{"compound": "a-InGaZnO4 cooled at a rate of 3 × 10¹² K/s", "system": "O atom (bonded to 1 In and 2 Ga; 2.62 Å from the defect) at an O vacancy with one H 2.9 Å away (charge -1; as H on metal; the missing O was bonded to 3 In; the metals nearest to the vacant site are In at 1.9 Å, In at 1.9 Å, In at 2.0 Å, Zn at 2.9 Å and Ga at 3.5 Å)", "method": "r²SCAN", "remark": "such values missed their lab check; a learned potential made the glass; metals trap two of the electrons, and in HSE06 such forms are almost never as stable as charge +1; includes a lasting rearrangement of the glass", "quadrupole coupling C_Q of ¹⁷O [MHz]": 5.29, "field-gradient asymmetry η": 0.72}
{"compound": "amorphous In-Ga-Zn oxide (In:Ga:Zn = 5:1:6)", "system": "O atom (bonded to 2 In and 1 Ga; 2.95 Å from the defect) at an O vacancy with one H 2.7 Å away (charge -1; as H on metal; the missing O was bonded to 2 In and 2 Zn; the metals nearest to the vacant site are In at 1.7 Å, Zn at 1.9 Å, In at 2.0 Å, Zn at 2.7 Å and Ga at 3.6 Å)", "method": "LAK on r²SCAN geometries", "remark": "such values missed their lab check; a learned potential made the glass; it may ionize in a larger cell; metals trap two of the electrons, and in HSE06 such forms are almost never as stable as charge +1", "quadrupole coupling C_Q of ¹⁷O [MHz]": 4.79}
{"compound": "amorphous oxide of Ga and Zn in the atomic ratio 1:1", "system": "O atom (bonded to 3 Ga; 3.07 Å from the defect) at an O vacancy (charge 0; the missing O was bonded to 1 Ga and 3 Zn; nearest metals Zn at 1.6 Å, Ga at 1.6 Å, Zn at 1.8 Å, Ga at 3.0 Å and Zn at 3.0 Å)", "method": "r²SCAN", "remark": "such values missed their lab check; a learned potential made the glass", "quadrupole coupling C_Q of ¹⁷O [MHz]": 5.76, "field-gradient asymmetry η": 0.52}
{"compound": "amorphous multicomponent oxide with In, Ga and Zn cations in a mole ratio of 3:1:1", "system": "O atom (of a hydroxyl; neighbours Ga at 1.93 Å (which has 5 O), Ga at 2.11 Å (6 O), In at 2.62 Å (6 O); H at 0.982 Å; 0.98 Å from the defect) at interstitial H (charge +1; as a hydroxyl; nearest metals Ga at 2.4 Å, In at 2.6 Å, Ga at 2.6 Å, In at 2.9 Å and In at 2.9 Å)", "method": "LAK on r²SCAN geometries", "remark": "such values missed their lab check; a learned potential made the glass", "quadrupole coupling C_Q of ¹⁷O [MHz]": -4.81, "field-gradient asymmetry η": 0.80}